Simulation summary

* YTe on 6H-SiC(0001): r2SCAN with HSE06 band edges (remark: this method failed its lab check) barrier height Φ_Bn 0.43 eV, barrier height Φ_Bp 2.48 eV
* largely disordered AlPt on amorphous HfO2: r2SCAN (remark: a learned potential made the glass; this method failed its lab check) effective workfunction Φ_eff 3.727 eV
* P-3m1 AgScSe2(10-14) on P4/nmm BiOF(001): r2SCAN+rVV10 with HSE06 band edges band offset VBM(film) − VBM(substrate) 3.23 eV
* Si (001) with a WSi2 overlayer, with Hf segregated at the interface: r2SCAN with HSE06 band edges (remark: this method failed its lab check) barrier height Φ_Bn 0.44 eV, barrier height Φ_Bp 0.68 eV